Simulation summary

Compound & Space group & Method & Energy of formation [eV per atom] \\
\hline
Pd$_6$InPo & P4/mmm, tetragonal & r2SCAN & -0.32 \\
V$_2$ReTc & Fm$\bar{3}$m, cubic & r²SCAN+rVV10 & -0.44 \\
CsYHgSe$_3$ & Cmcm, orthorhombic & r²SCAN+rVV10 & -1.47 \\
LaPdBi2 & P4/nmm & r2SCAN & -0.80 \\
Th$_3$As$_4$ & I$\bar{4}$3d, cubic & r2SCAN & -1.55 \\
chalcopyrite AgAlS$_2$ & I$\bar{4}$2d, tetragonal & r2SCAN & -0.92 \\
NiGeTe & Pca2$_1$, orthorhombic & r2SCAN & -0.12 \\
Rb$_3$BiBr$_6$ & R$\bar{3}$, rhombohedral & r²SCAN+rVV10 & -1.53 \\
SmRh$_2$Ge$_2$ & I4/mmm, tetragonal & r2SCAN & -0.97 \\
CsRb$_3$F$_4$ & Pm$\bar{3}$m, cubic & r2SCAN & -2.85 \\
Li2GeO3 & Cmc21 & r2SCAN & -2.13 \\
AgTe & Fm$\bar{3}$m, cubic & r2SCAN & -0.02 \\
Ni$_3$Sb$_2$Se$_2$ & C2/m, monoclinic & r2SCAN & -0.26 \\
LiBiZrF$_8$ & I$\bar{4}$, tetragonal & BEEF-vdW & -3.23 \\
Cs3Cd2Cl7 & I4/mmm & HSE06+D3 & -1.86 \\
Rb$_2$LiYF$_6$ & Fm$\bar{3}$m, cubic & r2SCAN & -3.60 \\
Rb$_2$Si$_3$B$_2$O$_{10}$ & Fdd2, orthorhombic & r2SCAN & -2.81 \\
CdI & I4/mmm, tetragonal & r²SCAN+rVV10 & -0.40 \\
ThTeBr₂ & Cmc2₁ & r²SCAN+rVV10 & -1.73 \\
SrLa$_3$Ga$_4$Al$_2$ & Pmmn, orthorhombic & r2SCAN & -0.64 \\
Pd$_6$SiSb$_2$ & P$\bar{6}$2m, hexagonal & r2SCAN & -0.53 \\
Cu$_4$I$_3$Cl & P$\bar{4}$3m, cubic & r²SCAN+rVV10 & -0.25 \\
Na4ZnO3 & C2/m & r2SCAN & -1.44 \\
Na3AlBr6 & C2 & r²SCAN+rVV10 & -1.56 \\
BaPd$_2$Ge$_2$ & I4/mmm, tetragonal & r²SCAN+rVV10 & -0.69 \\
Zn$_2$SnS$_4$ & I$\bar{4}$, tetragonal & r²SCAN+rVV10 & -0.73 \\
Pb$_2$PdCl$_6$ & C2/m, monoclinic & r2SCAN & -1.12 \\
Cs$_2$Zn(CO$_3$)$_2$ & I$\bar{4}$2d, tetragonal & r2SCAN & -1.70 \\
AcRuGe & P4/nmm, tetragonal & r2SCAN & -0.66 \\
PbIBr & P$\bar{3}$m1, trigonal & r²SCAN+rVV10 & -0.87 \\
ThUPt$_3$Au & P$\bar{4}$m2, tetragonal & r2SCAN & -1.01 \\
K$_6$SbCl$_3$ & Pmn2$_1$, orthorhombic & r²SCAN+rVV10 & -1.51 \\